r2SCAN+rVV10 gives the reaction N-Hf(NH2)(NEtMe)2* + NH3 → N-Hf(NH2)2(NEtMe)* + HNEtMe (co-reactant's ligand exchange; following N-H* + Hf(NEtMe)4 → N-Hf(NEtMe)3* + HNEtMe and then N-Hf(NEtMe)3* + NH3 → N-Hf(NH2)(NEtMe)2* + HNEtMe; the grafted Hf is bonded to one NH and one NH2 of the surface) on β-Si3N4(0001) bearing 6.0 NH2 groups and 6.0 NH groups per nm² (1.50 nm² supercell) (remark: not checked against measurements) an adsorption energy of the reactant before it reacts (negative values mean binding) of -0.59 eV, a reaction energy ΔE, separated reactants → separated products of 0.44 eV, a best-site reaction energy including product desorption, from separated reactants to separated products (best of the sites found) of 0.22 eV, a product-complex energy relative to the separated reactants (products adsorbed, not yet desorbed) of -0.14 eV and an energy required to desorb the gaseous product of 0.58 eV.

PBEsol on r2SCAN geometries predicts that a single La impurity atom in glassy SiOₓ with x = 1.5 (defect charge 0, energetically preferred site of each cell, arithmetic mean over cells) (remark: not checked against measurements; the glass is a bond-switching model) has a formation energy with μ_La = E(bulk La) of 0.08 eV and an incorporation energy relative to an isolated La atom of -4.67 eV.